{"compound": "Ge4C", "space_group": "P-1", "method": "HSE06", "density of states within about 0.4 eV of the Fermi level [states/eV per atom]": 0.032}
{"compound": "A15 Ti3Pt", "system": "zinc on the platinum site (Zn_Pt), 1 in 8", "method": "HSE06", "density of states within about 0.4 eV of the Fermi level [states/eV per atom]": 0.815}
{"compound": "Au3 Pd4(001) surface", "space_group": "Immm, orthorhombic", "system": "9.9 Å film", "method": "r2SCAN", "density of states within about 0.2 eV of the Fermi level [states/eV per atom]": 1.032}
{"compound": "Ca1 O7 Ti2 Zr1", "space_group": "C2, monoclinic", "system": "nitrogen on the oxygen site (N_O) (site 3 of 4), 1 in 21", "method": "r2SCAN", "net spin moment of the cell [μB]": 1, "largest spin moment on one atom [μB]": 0.665}
{"compound": "Ta2Pt3S2Se8", "space_group": "P-1", "system": "Bi substituting for Ta, 1 in 4", "method": "optB88-vdW", "remark": "doubtful: it includes the strain energy of another functional's geometry", "substitution energy [eV]": 2.43}
{"compound": "Al2 As2 Ga1 Sb1(010) surface", "space_group": "Imm2, orthorhombic", "system": "18.5 Å film", "method": "HSE12s", "ionization energy [eV]": 5.13}
{"compound": "Al3 Pt1 Ta2", "space_group": "R-3m, rhombohedral", "system": "neutral nitrogen interstitial defect (N_i), 24-atom cell, from the pure elements", "method": "AM05", "remark": "doubtful: it includes the strain energy of another functional's geometry", "formation energy [eV]": 0.37}
{"compound": "Cd1 Pb2 S1 Te2(10-10) surface", "space_group": "P-3m1, trigonal", "system": "11.3 Å film", "method": "HISS+SOC", "calculated smallest direct gap [eV]": 0.887}
{"compound": "Al3 As6 In4 P1", "space_group": "R3m, rhombohedral", "system": "neutral aluminum-on-arsenic antisite defect (Al_As) (site 3 of 6), 42-atom cell, from the pure elements", "method": "r²SCAN+D3(BJ)-ATM", "remark": "doubtful: it includes the strain energy of another functional's geometry", "formation energy [eV]": 3.02}
{"compound": "Ga2GeO5", "space_group": "Pnnm", "system": "Cd substituting for Ga (6-fold site), 1 in 8", "method": "MACE-MPA-0 (machine-learned potential)", "substitution energy [eV]": 3.30}
{"compound": "Ca2 Ge1 Pt2(100) surface", "space_group": "Fdd2, orthorhombic", "system": "4.9 Å film", "method": "r2SCAN", "density of states within about 0.2 eV of the Fermi level [states/eV per atom]": 0.455}
{"compound": "SrMg2Zn2", "space_group": "I4/mmm", "system": "(100) surface, 8.8 Å film", "method": "r²SCAN+rVV10", "surface energy [J/m2]": 0.91}